Simulation summary

We ran r2SCAN on Nb on Al's site in a stack of amorphous Al2O3 between TiN(001) electrodes with 5.2 more O per nm² (2.2 Å from the electrode's outer plane at interface 1, at a site bonded to 1 N + 5 O, 8.6×10¹³ per cm²) (remark: one site in one model) and found that its ΔN_Bader of the electrode due to the defect (positive for electrons gained) is 0.66, its d(Nb–O), shortest bond of the Nb atom is 1.910 Å and its net atomic charge of Nb from Bader analysis is 2.78 e.
When B_i in a-HfO2/a-SiO2 between (001)-oriented TiN electrodes with an O excess of 1.7 nm⁻² (1.5 Å from the electrode's outer plane at interface 1 (with the amorphous HfO2), 8.6×10¹³ per cm²) is calculated with PBEsol (remark: one site in one model), the ΔN_Bader of the electrode due to the defect (positive for electrons gained) is 1.58 and the net atomic charge of B from Bader analysis is 2.23 e.
When N on O's site in a stack of monoclinic HfO2(010) between Mo(110) electrodes (in monoclinic HfO2, 4.4 Å from the outermost electrode layer at interface 1, site with 3 Hf nearest neighbours, areal density 9.4×10¹³ cm⁻²) is calculated with r2SCAN (remark: one site in one model), the ΔN_Bader of the electrode due to the defect (positive for electrons gained) is -0.25, the net atomic charge of N from Bader analysis is -1.65 e and the d(N–Hf), shortest bond of the N atom is 1.970 Å.
When Cl interstitial in a TiN(001)/amorphous HfO2/TiN(001) stack (2.3 Å from the outermost atomic plane of the electrode at interface 1, 8.6×10¹³ cm⁻²) is calculated with LAK (remark: one site in one model; the defect moves or rebonds away from this site), the ΔN_Bader of the electrode due to the defect (positive for electrons gained) is -0.45 and the net atomic charge of Cl from Bader analysis is -0.73 e.
We ran LAK on F_O in a stack of (001)-oriented m-HfO2 between (001)-oriented Ti3AlC electrodes (in monoclinic HfO2, 5.4 Å from the outermost electrode layer at interface 1, site with 3 Hf nearest neighbours, areal density 7.5×10¹³ cm⁻²) (remark: one site in one model; unstable Bader basins) and found that its ΔN_Bader of the electrode due to the defect (positive for electrons gained) is 0.15 and its net atomic charge of F from Bader analysis is -0.83 e.